MACE-MPA-0 (machine-learned potential) gives In2Ca2Sr2N (I41/amd, tetragonal) a stiffness matrix element C44 of 33.98 GPa, a VRH Poisson's ratio of 0.226, a polycrystalline longitudinal elastic wave velocity vl of 4.144 km s⁻¹, a transverse wave speed cT in a polycrystalline solid of 2.466 km s⁻¹ and a Debye temperature (elastic) of 269.2 K.
MACE-MPA-0 (machine-learned potential) gives ordered Hg0.5Zn0.5Te (P3m1, trigonal) a stiffness matrix element C44 of 14.37 GPa, a VRH Poisson's ratio of 0.317, a polycrystalline longitudinal elastic wave velocity vl of 3.058 km s⁻¹, a transverse wave speed cT in a polycrystalline solid of 1.581 km s⁻¹ and a Debye temperature (elastic) of 163.9 K.
r2SCAN meta-GGA gives ordered CdS0.5Se0.5 (I-42d, tetragonal) a stiffness matrix element C44 of 24.13 GPa, a VRH Poisson's ratio of 0.370, a polycrystalline longitudinal elastic wave velocity vl of 3.893 km s⁻¹, a transverse wave speed cT in a polycrystalline solid of 1.770 km s⁻¹ and a Debye temperature (elastic) of 197.7 K.
PET-OMat-S (machine-learned potential) predicts that MgZnSi2P4 (I-4) has a stiffness matrix element C44 of 58.05 GPa, a VRH Poisson's ratio of 0.263, a polycrystalline longitudinal elastic wave velocity vl of 6.972 km s⁻¹, a transverse wave speed cT in a polycrystalline solid of 3.954 km s⁻¹ and a Debye temperature (elastic) of 480.0 K.
PBEsol+D3(BJ) gives CaSnSe2 (P4/mmm) a stiffness matrix element C44 of 14.76 GPa, a VRH Poisson's ratio of 0.277, a polycrystalline longitudinal elastic wave velocity vl of 4.403 km s⁻¹, a transverse wave speed cT in a polycrystalline solid of 2.444 km s⁻¹ and a Debye temperature (elastic) of 275.8 K.
MACE-MPA-0 (machine-learned potential) predicts that PtCo3Rh (R3m, rhombohedral) has a stiffness matrix element C44 of 72.35 GPa, a VRH Poisson's ratio of 0.304, a polycrystalline longitudinal elastic wave velocity vl of 5.274 km s⁻¹, a transverse wave speed cT in a polycrystalline solid of 2.799 km s⁻¹ and a Debye temperature (elastic) of 396.7 K.
MACE-MPA-0 (machine-learned potential) predicts that Pd3PtP2Te6 (P-3m1) has a stiffness matrix element C44 of 16.65 GPa, a maximum zone-centre vibrational frequency of the computational cell of 229.3 1/cm, a ΔH_mix relative to Pd2PTe3 (P-3m1) and Pt2PTe3 (P-3m1) of 4.687 meV atom⁻¹, a VRH Poisson's ratio of 0.315, a polycrystalline longitudinal elastic wave velocity vl of 2.940 km s⁻¹ and a transverse wave speed cT in a polycrystalline solid of 1.527 km s⁻¹.
EAM (force field) gives PdTa2 (P4/nmm, tetragonal) a stiffness matrix element C44 of 82.32 GPa, a VRH Poisson's ratio of 0.360, a polycrystalline longitudinal elastic wave velocity vl of 4.085 km s⁻¹, a transverse wave speed cT in a polycrystalline solid of 1.910 km s⁻¹ and a Debye temperature (elastic) of 246.9 K.
MACE-MPA-0 (machine-learned potential) gives Al3Sc2La (P4/mmm, tetragonal) a stiffness matrix element C44 of 62.12 GPa and a VRH Poisson's ratio of 0.282.
PET-OMAD-S (machine-learned potential) predicts that Ge13Si (R3) has a stiffness matrix element C44 of 36.50 GPa, a VRH Poisson's ratio of 0.245 and a hardness (Vickers, empirical estimate) of 6.117 GPa.
r2SCAN meta-GGA gives Ni (Fm-3m) a stiffness matrix element C44 of 142.2 GPa, a largest single-site spin moment (m_max) of 0.750 μ_B, a VRH Poisson's ratio of 0.290, a polycrystalline longitudinal elastic wave velocity vl of 6.235 km s⁻¹, a transverse wave speed cT in a polycrystalline solid of 3.388 km s⁻¹ and a Debye temperature (elastic) of 513.3 K. In the lab, it shows a C44 of 125 GPa (cubic, single crystal, 298 K), an ordered moment of 0.6 μB (fcc, for Ni, 0 K, neutron diffraction), a Poisson's ratio of 0.31 (fcc), a longitudinal speed of sound of 5.63 km/s (polycrystal, 293 K), a transverse speed of sound of 2990 m/s (polycrystal, unmagnetized) and a Debye temperature of 450 K (low-temperature value).
r2SCAN meta-GGA predicts that InRhGd4 (F-43m, cubic) has a stiffness matrix element C44 of 25.82 GPa, a largest single-site spin moment (m_max) of 7.527 μ_B and a VRH Poisson's ratio of 0.309.
GGA-PBEsol predicts that La2RuSi (R3m) has a stiffness matrix element C44 of 5.29 GPa.
PET-OMat-S (machine-learned potential) gives Nb3MoAl2C2 (P3m1) a stiffness matrix element C44 of 121.6 GPa, a VRH Poisson's ratio of 0.246, a polycrystalline longitudinal elastic wave velocity vl of 6.820 km s⁻¹, a transverse wave speed cT in a polycrystalline solid of 3.958 km s⁻¹ and a Debye temperature (elastic) of 536.6 K.
r2SCAN meta-GGA predicts that AlLaS3 (R-3c, rhombohedral) (remark: doubtful: the cell is unstable against strain in DFT) has a stiffness matrix element C44 of 19.29 GPa, a VRH Poisson's ratio of 0.372, a polycrystalline longitudinal elastic wave velocity vl of 5.327 km s⁻¹, a transverse wave speed cT in a polycrystalline solid of 2.408 km s⁻¹ and a Debye temperature (elastic) of 295.5 K.
PET-OMAD-S (machine-learned potential) predicts that Zn2AuMg5 (I4/mcm, tetragonal) has a stiffness matrix element C44 of 33.86 GPa and a VRH Poisson's ratio of 0.279.
PET-OMat-S (machine-learned potential) gives Zn4AgLa5 (P4/mmm, tetragonal) a stiffness matrix element C44 of 29.85 GPa, a VRH Poisson's ratio of 0.311, a polycrystalline longitudinal elastic wave velocity vl of 3.258 km s⁻¹, a transverse wave speed cT in a polycrystalline solid of 1.707 km s⁻¹ and a Debye temperature (elastic) of 189.8 K.
PET-OMat-S (machine-learned potential) predicts that GaGe2Sb (I-42d, tetragonal) has a stiffness matrix element C44 of 35.80 GPa, a VRH Poisson's ratio of 0.244, a hardness (Vickers, empirical estimate) of 4.209 GPa, a polycrystalline longitudinal elastic wave velocity vl of 4.007 km s⁻¹, a transverse wave speed cT in a polycrystalline solid of 2.330 km s⁻¹ and a Debye temperature (elastic) of 255.8 K.
MACE-MPA-0 (machine-learned potential) predicts that Al2CuAgTe4 (I-42m, tetragonal) has a stiffness matrix element C44 of 22.15 GPa, a VRH Poisson's ratio of 0.326, a polycrystalline longitudinal elastic wave velocity vl of 3.595 km s⁻¹, a transverse wave speed cT in a polycrystalline solid of 1.826 km s⁻¹ and a Debye temperature (elastic) of 196.4 K.
MACE-MPA-0 (machine-learned potential) gives IrRuYSi2 (I-4m2, tetragonal) a stiffness matrix element C44 of 63.45 GPa and a VRH Poisson's ratio of 0.285.
PET-OMat-S (machine-learned potential) gives Co5Ge3 (P63/mcm, hexagonal) a stiffness matrix element C44 of 12.44 GPa, a VRH Poisson's ratio of 0.395, a polycrystalline longitudinal elastic wave velocity vl of 4.776 km s⁻¹, a transverse wave speed cT in a polycrystalline solid of 1.990 km s⁻¹ and a Debye temperature (elastic) of 288.4 K.
PET-MAD-S 1.6 (machine-learned potential) gives ZrPd5Ag2 (I4/mmm) a stiffness matrix element C44 of 71.62 GPa, a VRH Poisson's ratio of 0.324, a polycrystalline longitudinal elastic wave velocity vl of 4.290 km s⁻¹, a transverse wave speed cT in a polycrystalline solid of 2.190 km s⁻¹ and a Debye temperature (elastic) of 288.9 K.
GGA-PBEsol predicts that scheelite-type CaMoO4 (I41/a) has a stiffness matrix element C44 of 34.03 GPa, a VRH Poisson's ratio of 0.301, a polycrystalline longitudinal elastic wave velocity vl of 5.522 km s⁻¹, a transverse wave speed cT in a polycrystalline solid of 2.944 km s⁻¹ and a Debye temperature (elastic) of 419.1 K. In the lab, CaMoO4 (I41/a) shows a C44 of 36.9 GPa (single crystal, 293 K), a Poisson's ratio of 0.29, a longitudinal speed of sound of 5.601 km/s (tetragonal, single crystal, 298 K, Hill average of single-crystal constants, adiabatic, ultrasonic pulse), a transverse speed of sound of 3.066 km/s (tetragonal, single crystal, 298 K, Hill average of single-crystal constants, adiabatic, ultrasonic pulse) and a Debye temperature of 432.8 K (298 K, from elastic constants, Hill average from single-crystal elastic constants, ultrasonic pulse).
SevenNet-0 (machine-learned potential) predicts that SnAlMn4C2 (P-6m2, hexagonal) (remark: not the ground state) has a stiffness matrix element C44 of 31.49 GPa, a VRH Poisson's ratio of 0.412, a polycrystalline longitudinal elastic wave velocity vl of 5.844 km s⁻¹, a transverse wave speed cT in a polycrystalline solid of 2.264 km s⁻¹ and a Debye temperature (elastic) of 334.9 K.